First-principles data

Calculations on orthorhombic LiGaSeS (I212121) (+1.5% biaxial strain in the (001) plane) with HSE06 (remark: without LO-TO splitting) yield a highest optical phonon frequency at Γ of 344 1/cm.

Calculations on anhydrite (calcium sulfate) (Cmcm) with r2SCAN (remark: doubtful: two programs disagree under PBEsol) yield a directionally averaged lattice thermal conductivity κ_L at 300 K of 5.518 W/m-K and a directionally averaged lattice thermal conductivity at 300 K without isotope scattering of 5.564 W/m-K. In the lab, it shows a thermal conductivity of 4.76 W/(m K) (anhydrite, polycrystal, 298 K, mineral aggregate, average over orientations).

Calculations on tetragonal Ga4BP5 (I-4) with PBEsol yield a bulk modulus B of 97 GPa.

Calculations on trigonal Sc3In2GaN6 (P3m1) with PET-MAD-S 1.6 (machine-learned potential) yield a second-order elastic constant C44 of 54.95 GPa, a Poisson's ratio (Hill) of 0.337, a longitudinal wave speed c_L in a polycrystal of 6.419 km/s, a speed of sound (shear waves, polycrystal) of 3.184 km/s and a Debye characteristic temperature from elastic data of 438.6 K.

With MS1, we obtain for SrMgZn4 (P6/mmm) a cell volume per atom of 20.5 A^3/atom.

Calculations on cubic Mn2CoSn (F-43m) (+2% biaxial strain in the (111) plane, other dimensions held) with r2SCAN yield an average nearest-neighbor distance of 2.671 angstrom, a shortest Sn–neighbor distance in the first coordination shell of 2.693 angstrom and a longest Sn–X distance (X = first-shell neighbor) of 2.732 angstrom.

With PBEsol, we obtain for K2Mg3PbP4 (C222) a computed minimum vertical band gap of 0.610 eV.

Calculations on rhombohedral ordered GeS0.25Se0.25Te0.5 (R3m) (at 6 GPa) with HISS yield a computed band gap E_g of 0.34 eV.

With HSE06, we obtain for Zn4SeS2Te (Cm) a computed band gap E_g of 1.69 eV.

Calculations on orthorhombic Rb4Li2BiSb (Amm2) (-3% uniaxial strain along [001]) with HSE06 (remark: without LO-TO splitting) yield a highest optical phonon frequency at Γ of 438 1/cm.

With HSE06, we obtain for LaSc2NO2 (P-3m1) a mean density of states in a window of roughly ±0.2 eV centred on E_F of 0.128 states/eV per atom.

Calculations on tetragonal AgCuHgSiTe4 (I-4) with r2SCAN yield a lowest optical phonon frequency at Γ (imaginary shown as negative) of 27.44 1/cm.

With LDA, we obtain for rhombohedral CdAl4As4S (R3m) (+1% biaxial strain in the (10-10) plane, other dimensions held) a computed minimum vertical band gap of 1.215 eV.

Calculations on rhombohedral SrBi2Ga2O7 (R32) with PBEsol yield a cell volume per atom of 17.2 A^3/atom.

Calculations on cubic FrCdI3 (Pm-3m) with optPBE-vdW yield a mean density of states in a window of roughly ±0.4 eV centred on E_F of 0.680 states/eV per atom, a VRH shear modulus G of 9.86 GPa, a Hill-averaged Young's modulus of 25.43 GPa, a second-order elastic constant C11 of 35.49 GPa, a second-order elastic constant C12 of 12.55 GPa and a second-order elastic constant C44 of 8.90 GPa.

With rev-vdW-DF2, we obtain for orthorhombic CaRhAg (Imma) (remark: doubtful: it includes the strain energy of another functional's geometry) an E_f of -0.32 eV atom⁻¹.

With r2SCAN, we obtain for orthorhombic ordered In0.4Al0.6As0.4Sb0.6 (Imm2) (on the lattice of In2Ga3As2Sb3) (remark: without LO-TO splitting) a highest optical phonon frequency at Γ of 345 1/cm.

With AM05, we obtain for orthorhombic Mn2ZnGaGe2 (Cmcm) a mean density of states in a window of roughly ±0.4 eV centred on E_F of 0.449 states/eV per atom, a spin polarization near the Fermi level of -18.16 % and a maximum site-projected spin moment of 2.102 μ_B.

Calculations on rhombohedral B4PAsSb2 (R3m) with rSCAN yield a cell volume per atom of 15.4 A^3/atom.

Calculations on orthorhombic Y4GaN5 (Immm) with r2SCAN yield a directional harmonic mean hole mass ⟨1/m_h*⟩⁻¹ of 0.454 m_0.

With HSE06+BSE, we obtain for trigonal KYS2 (P-3m1) (on the lattice of KBiS2) a binding energy E_b of the lowest-energy direct exciton of 0.627 eV, a lowest bright exciton energy of 3.517 eV, a strong optical absorption onset E_onset at 10 μm⁻¹ of 3.400 eV, a 589 nm reflectivity of 16.71 % and a RI at 589 nm of 2.383.

With optB88-vdW, we obtain for orthorhombic silver sulfide (P212121) a computed band gap E_g of 0.00 eV. In experiments on Ag2S (P21/c), the band gap is 1.03 eV.

Calculations on trigonal Ti2SnPtS8 (P3m1) with r2SCAN+rVV10 yield an E_f of -1.06 eV atom⁻¹.

Calculations on tetragonal Mn2CoAl (P4mm) with MACE-MPA-0 (machine-learned potential) yield a bulk modulus B of 127 GPa.